DFT-r2SCAN predicts that YScAu6 (C2/m) has a volume of 18.9 Å³ per atom.
DFT-r2SCAN predicts that V2Co2Zn (P4/mbm) has a mean Bader charge (V) of 1.00 e, a mean Bader charge (Co) of -0.95 e and a mean Bader charge (Zn) of -0.10 e.
r2SCAN+rVV10 predicts that Gd2ZnSb4 (#115) has a quadrupole coupling size (Zn) of 3.14 MHz and a highest NQR line (Zn) of 0.941 MHz.
DFT-HSE06 gives Ca2GaAlO5 (#36) a calculated least direct gap of 5.41 eV and a calculated band gap with spin-orbit coupling of 5.23 eV.
DFT-r2SCAN gives SrAgF6 (#2) an electron density of states mass of 9.3 m_e, an effective density of conduction states at 300 K of 7.1e+20 per cm³, a distance to the next conduction band of its spin of 0.25 eV, a hole mass of 5.6 m_e, a hole density of states mass of 7.8 m_e and an effective density of valence states at 300 K of 5.5e+20 per cm³.
DFT-r2SCAN gives Lu2Ni2Al (#71) a bulk modulus of 107 GPa.
r2SCAN+rVV10 gives Sb2Se (#12) a resistivity times mean free path along worst axis of 28.8 ×10⁻¹⁶ Ω m².
DFT-r2SCAN predicts that Sc2AgAu3 (P4mm) has a plasma frequency of 4.24 eV, a rms Fermi velocity of 6.30 ×10⁵ m/s, a resistivity times mean free path of 18.1 ×10⁻¹⁶ Ω m², a lowest plasma frequency of 3.44 eV, a highest plasma frequency of 4.58 eV and a resistivity times mean free path along best axis of 15.8 ×10⁻¹⁶ Ω m².
DFT-r2SCAN predicts that Zr2ZnSi (Amm2) has a reflectance (450 nm) of 43 %, a reflectance (550 nm) of 46 %, a reflectance (633 nm) of 49 % and a reflectance (650 nm) of 49 %.
DFT-r2SCAN gives Y5Ir19P12 (#189) a states at the Fermi level of 0.36 per eV per atom.
r2SCAN+rVV10 predicts that Ba4SnI4 (#12) has an elastic constant (C11) of 17.7 GPa, an elastic constant (C12) of 11.6 GPa, an elastic constant (C13) of 4.0 GPa, an elastic constant (C22) of 31.0 GPa, an elastic constant (C23) of 3.6 GPa and an elastic constant (C33) of 31.4 GPa.
DFT-r2SCAN gives ordered Hf0.5Ti0.5Zn (#225) a unscreened plasma energy of free electrons of 1.93 eV, a lowest plasmon of 15.72 eV, a sunlight absorbed by an opaque piece of 45 %, a daylight through a 10 nm film of 23 % and a mean interband ε2 from 800 to 2500 nm of 33.